Simulation summary

Sc2Ti6N (space group P-3m1, no. 164) by HSE03 (remark: doubtful: the average over energy may be far from the value at the Fermi level itself, and can even change the other way) => electronic DOS in a window of about ±0.2 eV centered on the Fermi energy 0.649 states/eV per atom
CsSe3 (space group P-1, no. 2), ε_[001] = +1.6%, uniaxial by PET-OMat-S+D3(BJ) (machine-learned potential) => V/N 34.1 Å3/atom